{"formula": "3C-SiC", "sg": "F4̄3m", "case": "Fe replacing C (Fe_C)", "xc": "r2SCAN with HSE06 band edges", "remark": "less sure for a partly filled d or f shell; this method missed its lab check", "(+/2+) charge transition level above the VBM [eV]": 1.07, "(+/2+) charge transition level below the CBM [eV]": 1.16, "(0/+) charge transition level above the VBM [eV]": 1.73, "(0/+) charge transition level below the CBM [eV]": 0.50}
{"formula": "GeAsSe", "sg": "Pnna", "case": "Cl replacing Se (Cl_Se)", "xc": "r2SCAN+rVV10 with HSE06 band edges", "remark": "a charge may not be stable; this method missed its lab check", "(0/+) charge transition level above the VBM [eV]": 1.44, "(0/+) charge transition level below the CBM [eV]": 0.83, "(-/0) charge transition level above the VBM [eV]": 1.52, "(-/0) charge transition level below the CBM [eV]": 0.75}